When K2LiAgTiS4 (P1) is calculated with PBEsol, the mixing energy relative to K2Ag2TiS4 and K2Li2TiS4 in the P1 structure is 2.423 meV per atom.